DFT results

1. tetragonal (P42/nmc) ZrO2 doped with 6.25 at.% Ce (cation basis), lattice-matched to the polar phase's (001) plane under +1% biaxial strain, own minimum-energy orientation, cation disorder from a single Zr30Ce2O64 SQS: DFT (LDA) (remark: the same calculation in r2SCAN+rVV10 missed its lab check) energy relative to the polar Pca21 film 20.8 meV per formula unit
2. calcium-doped ZrO2, antipolar orthorhombic phase (Pbca), 3.12% of cation sites doped, 1.56% of oxygen sites vacant as compensation, lattice-matched to the polar phase's (111) plane under +1% biaxial strain, own minimum-energy orientation, cation disorder from a single Zr31CaO63 SQS: DFT (LDA) (remark: not checked against measurements) energy relative to the polar Pca21 film -5.9 meV per formula unit
3. polar orthorhombic (Pca21) HfO2 with uncompensated vacancies on 1.56% of the O sites, clamped to the polar phase's (001) plane at -2% biaxial strain, in its own lowest orientation, Hf32O63 cell: DFT-r2SCAN (remark: not checked against measurements) energy relative to the polar Pca21 film -21.9 meV per formula unit
4. monoclinic (P21/c) HfO2 with Ba on 3.12% of the cation sites and compensating vacancies on 1.56% of the O sites, clamped to the polar phase's (111) plane at 0% biaxial strain, in its own lowest orientation, one quasi-random Hf31BaO63 cell: HSE06 on r2SCAN+rVV10 geometries (remark: not checked against measurements; the monoclinic phase is strongly distorted) energy relative to the polar Pca21 film 17.1 meV per formula unit